compound	space group	case	functional	computed HOMO-LUMO gap [eV]	total magnetic moment per cell [Bohr magnetons]	maximum site-projected spin moment [Bohr magnetons]
ferroelectric lithium metaniobate	-	neutral fluorine interstitial, 40-atom cell	HSE	2.629	1	0.486
tetragonal SiS2	I-42d	Mn substituting for Si, 1 in 8	HSE	0.000	3	3.581